Calculated properties

We ran DFT (PBEsol) on AgAlTe2 [P21/c] and found that its formation enthalpy is -0.25 eV per atom.
We ran RPA@r2SCAN on In3Au4Sb [Cm, #8] (remark: doubtful: it includes the strain energy of another functional's geometry) and found that its formation enthalpy is -0.16 eV per atom.